Computed values

[HSE06 with spin–orbit coupling] ZnxCd1−xSe (x = 0.1875)/Cd0.8125Mg0.1875S0.5625Se0.4375 interface (substrate: InP(001)): conduction-band edge of Cd0.8125Mg0.1875S0.5625Se0.4375 above that of Zn0.1875Cd0.8125Se = 0.180 eV, valence-band edge of Zn0.1875Cd0.8125Se above that of Cd0.8125Mg0.1875S0.5625Se0.4375 = 0.428 eV, calculated Eg(Zn0.1875Cd0.8125Se) = 1.46 eV, calculated Eg(Cd0.8125Mg0.1875S0.5625Se0.4375) = 2.07 eV
[r²SCAN+rVV10] ZrGe(001)/Ru(0001) interface: ideal work of separation (W_sep) = 3.63 J/m², minimum distance across the interface d_min = 2.46 Å, work function of ZrGe minus that of Ru = -1.24 eV
[r²SCAN+rVV10] Ti(0001)/GaSe(0001) (P6_3/mmc) interface: minimum distance across the interface d_min = 2.39 Å, interface dipole potential step ΔV = -0.518 eV
[r²SCAN+rVV10 with HSE06 band edges] Ba2HfS4(110) on an Ag3AsSe3(11-20) substrate: valence-band edge of Ba2HfS4 above that of Ag3AsSe3 = -1.19 eV, conduction-band edge of Ba2HfS4 above that of Ag3AsSe3 = -0.914 eV
[r²SCAN+rVV10] Ti5CuBi3(11-20) surface (P6_3/mcm, #193): surface energy γ = 1.4 J/m²
[r²SCAN+rVV10] δ-NbN(100)/Bi2Te2Se(0001) interface (remark: this method failed a lab check: work of separation): ideal work of separation (W_sep) = 0.692 J/m²
[r²SCAN+rVV10 with HSE06 band edges] Bi2O2S(011) on a KLaS2(0001) substrate, fit 2: valence-band edge of Bi2O2S above that of KLaS2 = 0.0166 eV, conduction-band edge of Bi2O2S above that of KLaS2 = -2.09 eV
[r²SCAN+rVV10] ZnSb(100)/Sb2S3(100) interface, fit 2: ideal work of separation (W_sep) = 0.247 J/m², minimum distance across the interface d_min = 2.43 Å, interface dipole potential step ΔV = 0.137 eV
[r²SCAN+rVV10] CsPbCl3(110)/SnO2(100) interface: ideal work of separation (W_sep) = 0.680 J/m², minimum distance across the interface d_min = 2.46 Å, interface dipole potential step ΔV = -1.06 eV
[r²SCAN+rVV10] PtSe2(0001)/bcc W(111) interface, fit 3: ideal work of separation (W_sep) = 2.21 J/m², minimum distance across the interface d_min = 2.43 Å, work function of PtSe2 minus that of W = 0.777 eV
[r²SCAN+rVV10] Cu3Al(100)/ZnSb2O6(101) interface: minimum distance across the interface d_min = 1.74 Å, interface dipole potential step ΔV = -1.06 eV
[r²SCAN+rVV10 with HSE06 band edges] LaOCl/ZrSe3 van der Waals heterostructure: conduction-band edge of LaOCl above that of ZrSe3 = 2.42 eV
[r²SCAN+rVV10 with HSE06 band edges] CaMg2Sb2(0001) on a SiGe(110) substrate: valence-band edge of CaMg2Sb2 above that of SiGe = -0.0161 eV, conduction-band edge of CaMg2Sb2 above that of SiGe = 0.150 eV
[r²SCAN+rVV10 with HSE06 band edges] TiC(100) deposited on CaTiO3(001) (remark: this method failed a lab check: a barrier's change between two metals on one substrate): electron injection barrier = 0.419 eV, hole injection barrier = 3.51 eV
[DFT (r2SCAN)] Cd/BeTe(110) interface: interfacial energy = 0.206 J/m²
[r²SCAN+rVV10 with HSE06 band edges] MoSSe on ZrSe2: conduction-band edge of MoSSe above that of ZrSe2 = 1.22 eV
[r²SCAN+rVV10 with HSE06 band edges] BaZnO2(01-12) on a LiAlSi(110) substrate: valence-band edge of BaZnO2 above that of LiAlSi = -2.90 eV, conduction-band edge of BaZnO2 above that of LiAlSi = 0.614 eV
[r²SCAN+rVV10] Fe(110) on BaO-ended BaZrO3(001) (cubic perovskite structure): interlayer distance at the interface = 2.50 Å
[r²SCAN+rVV10] VN(100)/Ba2ZrO4(001) interface: minimum distance across the interface d_min = 2.21 Å, interface dipole potential step ΔV = 2.64 eV
[r²SCAN+rVV10] Ir(100)/Ba2SnO4(001) interface: minimum distance across the interface d_min = 1.93 Å, interface dipole potential step ΔV = 3.90 eV
[HSE06 with spin–orbit coupling] In0.4375Ga0.5625As/In0.25Al0.4375Ga0.3125As on In0.375Al0.625As(001): conduction-band edge of In0.25Al0.4375Ga0.3125As above that of In0.4375Ga0.5625As = 0.491 eV, valence-band edge of In0.4375Ga0.5625As above that of In0.25Al0.4375Ga0.3125As = 0.223 eV, calculated Eg(In0.4375Ga0.5625As) = 0.719 eV, calculated Eg(In0.25Al0.4375Ga0.3125As) = 1.43 eV
[DFT (r2SCAN)] Ti3TaC4 (Pm-3m, #221): magnetic moment = 0.0 Bohr magnetons per atom
[r²SCAN+rVV10 with HSE06 band edges] WSi2(110) deposited on hexagonal GaN(11-20), fit 2 (remark: this method failed a lab check: a barrier's change between two metals on one substrate): electron injection barrier = 0.994 eV, hole injection barrier = 2.21 eV
[r²SCAN+rVV10] Si(100)/Bi2TeO5(100) interface: ideal work of separation (W_sep) = 1.72 J/m², minimum distance across the interface d_min = 1.56 Å, interface dipole potential step ΔV = 0.0562 eV
[DFT (r2SCAN)] film of Al3Be on ZrO2 (remark: a learned potential made the glass): vacuum work function of the electrode cleaved from the insulator = 4.15 eV, work of separation with slabs frozen at the interface geometry = 2.37 J/m²
[DFT (r2SCAN)] NbMn2Ni9 (P4/mmm, #123) (remark: the magnetic order is undecided): max. atomic moment = 3.67 μB, magnetization = 0.951 T, magnitude of the spin polarization at the Fermi level = 18 %, energy of the lowest non-ferromagnetic order relative to the ferromagnetic state = 0.0 meV per magnetic atom
[r²SCAN+rVV10 with HSE06 band edges] Cu3NbS4(110) on a CuGaS2(110) substrate: valence-band edge of Cu3NbS4 above that of CuGaS2 = -0.0229 eV, conduction-band edge of Cu3NbS4 above that of CuGaS2 = 0.372 eV
[r²SCAN+rVV10 with HSE06 band edges] tetragonal PbTiO3(100) on a Na2O(111) substrate, fit 2: valence-band edge of PbTiO3 above that of Na2O = 0.924 eV, conduction-band edge of PbTiO3 above that of Na2O = 0.189 eV
[r²SCAN+rVV10] NiAl(110) on ZrC(001) (rock salt structure): separation work = 2.29 J/m², work of adhesion (capped at twice the metal surface energy) = 2.29 J/m², Young–Dupré contact angle = 81.6 degrees, interlayer distance at the interface = 2.26 Å
[r²SCAN+rVV10] MnO2(100)/InP(110) interface: ideal work of separation (W_sep) = 1.21 J/m², minimum distance across the interface d_min = 2.11 Å, interface dipole potential step ΔV = 1.72 eV
[r²SCAN+rVV10] SrSe(100)/ZnSe(110) interface: ideal work of separation (W_sep) = 0.323 J/m², minimum distance across the interface d_min = 2.51 Å, interface dipole potential step ΔV = -1.28 eV
[r²SCAN+rVV10 with HSE06 band edges] MgO(100) on a SrS(100) substrate: valence-band edge of MgO above that of SrS = -1.09 eV, conduction-band edge of MgO above that of SrS = 2.19 eV